Simulation summary

MS2 predicts that the tin carbide Sn2C (No. 225) has a density of states within about 0.2 eV of the Fermi level of 0.284 states/eV per atom and a mean Fermi velocity of 7.449 10⁵ m/s.